Calculated properties

With HSE06, we obtain for a vanadium atom occupying a titanium lattice site (site 3 of 3) in Ru$_{6}$NbTa$_{2}$Ti$_{3}$ (Fmm2, no. 42) (substituted fraction x = 1/6) (remark: doubtful: it includes the strain energy of another functional's geometry) a substitution energy E$_{sub}$ of 0.7 eV.